Calculated properties

Compound & Case & Functional & Remark & Result \\
\hline
Si(100)-2×1 with the dangling bond of every dimer atom saturated by one H & etch step (*Si)2(*SiH)Si• + F2(g) → (*Si)2(*SiH)SiF + F(g) (the dangling bond taking F from F2), 1.18 nm² cell & RPBE//r²SCAN+rVV10 & r2SCAN+rVV10 missed its lab check on barriers; no saddle was found; other bonds change too; semilocal DFT tends to lower or remove radicals' barriers & ΔE$_{overall}$ (maximum of later-state minus earlier-state energy, incl. desorption) 3.58 eV \\
tetragonal-phase SrTiO$_{3}$(001), SrO-terminated and hydroxylated (3.3 Sr–OH–Sr bridges and 3.3 lattice OH per nm²) & etch step *Ti + *OH + HF(g) + NH3(g) → *Ti-F + H2O(g) + NH3(g) (HF turning OH into H2O, with NH3 as the proton's relay, with its F going to Ti), 1.21 nm² cell & RPBE//r²SCAN+rVV10 & not checked against measurements; a better way to the gas may need less; a higher saddle may lie on the way; the saddle covers only a later part of the step; the surface is metastable, as it has a lower form & max_(i<j) (E$_{j}$ − E$_{i}$) along the reaction path, including desorption 1.38 eV \\
F out-diffusion at Si-terminated TaSi$_{2}$(10$\bar{1}$2) & the most weakly bound atom of an adsorbed layer of 9.8 F atoms/nm² (10 per cell), with the others left on the surface, from its most stable site up to 2.15 Å deep to that on the surface & rev-vdW-DF2 & not checked against measurements; the layer reconstructs the surface, and other reconstructions may be lower; metastable, as a structure with a displaced host atom lies over 1 eV lower; the saddle leads to a state with another adatom moved & overall activation barrier E$_{a}$ (not ZPE-corrected) 0.20 eV; ZPE correction to E$_{a}$ -0.01 eV; pre-exponential factor k$_{0}$ of the rate coefficient at 300 °C 5.9e+12 s⁻¹ \\
amorphous SiO2 with 4.1 OH per nm² & etch step (*O)3Si(OH) + HF(g) + H2O(g) → (*O)2SiF(OH) + *OH + H2O(g) (HF breaking the Si-O back bond, with H2O as the proton's relay), at a site where one Si atom starts bonded to O at 1.60, O at 1.63, O at 1.64, O at 1.64 Å, 1.45 nm² cell & ωB97M-V//r²SCAN+rVV10 with a CCSD(T) cluster correction & r2SCAN+rVV10 missed its lab check on barriers; a better way to the gas may need less; a higher saddle may lie on the way; one patch of a glass that a learned potential made; one site of one small amorphous model; the surface is metastable, as it has a lower form & max_(i<j) (E$_{j}$ − E$_{i}$) along the reaction path, including desorption 1.26 eV \\